r2SCAN predicts that Mg substituting for Zn (Mg_Zn) in ZnRu2Cr (P4/mmm) (x_Mg = 25%) has a N(E) within ~0.4 eV of EF of 0.765 states/eV per atom.